First-principles data

Compound, Space group, Case, Theory, Result
molybdenite (MoS₂), P6₃/mmc, Mg_{Mo}, DD-RSH-CAM, "shortest Mg–S separation, defect charge 0 2.47 Å; Δr(Mg) from the lattice site, q = 0 0.01 Å; shortest Mg–S separation, defect charge -1 2.47 Å; Δr(Mg) from the lattice site, q = -1 0.02 Å; shortest Mg–S separation, defect charge -2 2.47 Å; Δr(Mg) from the lattice site, q = -2 0.02 Å"
2H-WS₂, -, Mg_{W}, HSE06, "shortest Mg–S separation, defect charge 0 2.47 Å; Δr(Mg) from the lattice site, q = 0 0.02 Å; shortest Mg–S separation, defect charge -1 2.47 Å; Δr(Mg) from the lattice site, q = -1 0.03 Å"
wurtzite CdS, P63mc, interstitial Mg, HSE06, "shortest Mg–S separation, defect charge +2 2.59 Å"